{"compound": "GeSiO4", "space_group": "#82", "system": "temperature: 300, grain: 20", "method": "Boltzmann equation in PET-MAD, on a structure that the potential relaxed and DFT didn't", "off-diagonal fraction κ_OD/κ_L at 300 K (phonon Boltzmann transport, MLFF) [%]": 1.21, "proportion of heat-carrying phonon scattering due to 4-phonon interactions at 300 K (Peierls-Boltzmann equation, machine-learning force field) [%]": 27.4, "phonon mean free path at which the normalized cumulative κ_L reaches 0.5 (BTE with an MLFF, T = 300 K) [nm]": 28.1, "aa component of the lattice thermal conductivity tensor at 300 K (phonon Boltzmann equation, ML interatomic potential) [W/mK]": 16.14, "κ_L along b at 300 K (BTE, MLIP) [W/mK]": 16.14, "c-axis phonon thermal conductivity κ_ph at T = 300 K (Boltzmann transport equation, MLFF) [W/mK]": 11.14}
{"compound": "ZnGa2SnN4", "space_group": "#121", "system": "temperature: 300, grain: 20", "method": "Boltzmann equation in PET-MAD, on a structure that the potential relaxed and DFT didn't", "off-diagonal fraction κ_OD/κ_L at 300 K (phonon Boltzmann transport, MLFF) [%]": 0.14, "proportion of heat-carrying phonon scattering due to 4-phonon interactions at 300 K (Peierls-Boltzmann equation, machine-learning force field) [%]": 4.4, "phonon mean free path at which the normalized cumulative κ_L reaches 0.5 (BTE with an MLFF, T = 300 K) [nm]": 246.2, "aa component of the lattice thermal conductivity tensor at 300 K (phonon Boltzmann equation, ML interatomic potential) [W/mK]": 73.60, "κ_L along b at 300 K (BTE, MLIP) [W/mK]": 73.60, "c-axis phonon thermal conductivity κ_ph at T = 300 K (Boltzmann transport equation, MLFF) [W/mK]": 68.02}
{"compound": "Mg7Ni8O20", "space_group": "#82", "system": "temperature: 300", "method": "Boltzmann equation in PET-OMat, on a structure that the potential relaxed and DFT didn't", "off-diagonal fraction κ_OD/κ_L at 300 K (phonon Boltzmann transport, MLFF) [%]": 15.04, "proportion of heat-carrying phonon scattering due to 4-phonon interactions at 300 K (Peierls-Boltzmann equation, machine-learning force field) [%]": 2.4, "phonon mean free path at which the normalized cumulative κ_L reaches 0.5 (BTE with an MLFF, T = 300 K) [nm]": 72.2, "aa component of the lattice thermal conductivity tensor at 300 K (phonon Boltzmann equation, ML interatomic potential) [W/mK]": 7.74, "κ_L along b at 300 K (BTE, MLIP) [W/mK]": 7.74, "c-axis phonon thermal conductivity κ_ph at T = 300 K (Boltzmann transport equation, MLFF) [W/mK]": 7.75}
{"compound": "KNaCaSiS4", "space_group": "P21212", "system": "temperature: 300", "method": "Boltzmann equation in PET-MAD, on a structure that the potential relaxed and DFT didn't", "off-diagonal fraction κ_OD/κ_L at 300 K (phonon Boltzmann transport, MLFF) [%]": 19.63, "proportion of heat-carrying phonon scattering due to 4-phonon interactions at 300 K (Peierls-Boltzmann equation, machine-learning force field) [%]": 11.8, "phonon mean free path at which the normalized cumulative κ_L reaches 0.5 (BTE with an MLFF, T = 300 K) [nm]": 10.4, "aa component of the lattice thermal conductivity tensor at 300 K (phonon Boltzmann equation, ML interatomic potential) [W/mK]": 1.30, "κ_L along b at 300 K (BTE, MLIP) [W/mK]": 1.69, "c-axis phonon thermal conductivity κ_ph at T = 300 K (Boltzmann transport equation, MLFF) [W/mK]": 0.80}